Calculated properties

Formula, Space group, Case, Functional, Remark, Result
Ni_Al defect in the topmost plane of the Al-terminated (100) surface of NiAl, -, -, BEEF-vdW on rescaled rev-vdW-DF2 geometries, the same calculation in rev-vdW-DF2 missed its lab check on pure metals, segregation energy E_seg with respect to the same type of site at a depth of 5.7 Å (negative if this site is favoured) -0.94 eV
Ir_Rh defect 2.3 Å beneath the Al/Rh-terminated (110) surface of RhAl, -, -, BEEF-vdW on rescaled rev-vdW-DF2 geometries, "the same calculation in rev-vdW-DF2 missed its lab check on pure metals; reference state: run without spin, though it may be magnetic", segregation energy E_seg with respect to the same type of site at a depth of 4.3 Å (negative if this site is favoured) 0.04 eV
"Ru_Si in Ti5Si3(0001) (top surface layer, Si/Ti-terminated)", -, -, RPBE on rescaled rev-vdW-DF2 geometries, "the same calculation in rev-vdW-DF2 missed its lab check on pure metals; reference state: run without spin, though it may be magnetic", segregation energy E_seg with respect to the same type of site at a depth of 5.1 Å (negative if this site is favoured) -0.48 eV
metallic silver (Ag), "Fm-3m, cubic", titanium on a silver site at a coherent twin boundary (CTB) on (111), PBEsol on r²SCAN geometries, not checked against measurements; this method finds another magnetic state, segregation energy at the site closest to the fault plane (negative = bound) 0.042 eV; segregation energy at the lowest-energy site near the fault (negative = bound) 0.007 eV
hafnium(III) nitride (HfN), "Fm-3m, cubic", Mo_Hf at the (111) CTB with a cation twin plane, PBEsol on r²SCAN geometries, not checked against measurements; the reference site may not be converged, segregation energy at the site closest to the fault plane (negative = bound) 0.340 eV; segregation energy at the lowest-energy site near the fault (negative = bound) 0.096 eV
gallium monoarsenide (GaAs), "F-43m, cubic", "O_As at the (110) APB, after in-plane rigid-body translation from the ideal configuration, in the +1 charge state", PBEsol on rescaled r²SCAN geometries (VASP), not checked against measurements; the reference site may not be converged; the charge may not stay on the guest, segregation energy at the site closest to the fault plane (negative = bound) -0.155 eV; segregation energy at the lowest-energy site near the fault (negative = bound) -0.225 eV
wolfram (W), "Im-3m, cubic", W-site V at the energy barrier top for 1/2[11-1] shear on (112), r2SCAN, not checked against measurements, segregation energy at the site closest to the fault plane (negative = bound) 0.055 eV
zirconium (Zr), "P63/mmc, hexagonal", Pt substituting for Zr at the I2 intrinsic stacking fault on (0001), RPBE on r²SCAN geometries, not checked against measurements, segregation energy at the site closest to the fault plane (negative = bound) -0.005 eV; segregation energy at the lowest-energy site near the fault (negative = bound) -0.181 eV
Ta in place of one Si atom 2.1 Å below the Sc-terminated ScSi(010) surface, -, "axes c < a < b, Ta relaxes off the site", BEEF-vdW on rescaled rev-vdW-DF2 geometries, "the same calculation in rev-vdW-DF2 missed its lab check on pure metals; a host atom moved far off its site; reference state: run without spin, though it may be magnetic", segregation energy E_seg with respect to the same type of site at a depth of 5.4 Å (negative if this site is favoured) -0.61 eV
"Ni-doped Mo(100) (one substitutional dopant, site 1.4 Å below the surface)", -, -, rev-vdW-DF2, "this method missed its lab check on pure metals; reference state: run without spin, though it may be magnetic", segregation energy E_seg with respect to the same type of site at a depth of 4.6 Å (negative if this site is favoured) -0.38 eV
boron monoarsenide (BAs), "F-43m, cubic", "zinc on a boron site at a coherent twin boundary (CTB) on (111), rotation-type twin, total supercell charge -1", r²SCAN (VASP), not checked against measurements; uncertain by about 0.005 eV from the potential step across the fault, "dopant segregation energy at the site closest to the fault plane, taken from the side of the polar fault with the lower dopant energy, negative values meaning segregation is favored -0.092 eV"
platinum (Pt), "Fm-3m, cubic", Pt-site Ga at the energy barrier top for 1/6[11-2] shear on (111), RPBE on r²SCAN geometries, not checked against measurements, segregation energy at the site closest to the fault plane (negative = bound) -0.018 eV; segregation energy at the lowest-energy site near the fault (negative = bound) -0.036 eV